Simulation summary

Within WC, monoclinic HfZr3C2N2 (Cm) is found to have a DOS within ~0.2 eV of E_F of 0.259 states/eV per atom.

tetragonal ordered W0.5Mo0.5O3 (P4cc) ((001)-plane biaxial strain: +0.5%) was studied in PBEsol, where its unit cell dimension a equals 5.223 angstrom, its lattice parameter c equals 7.937 angstrom, its crystallographic density D_x equals 5.764 g/cc, its mean nearest-neighbour distance equals 1.817 angstrom, its minimum first-shell coordination distance d_min of O equals 1.716 angstrom and its distance from oxygen to the furthest atom in its first coordination sphere equals 1.903 angstrom.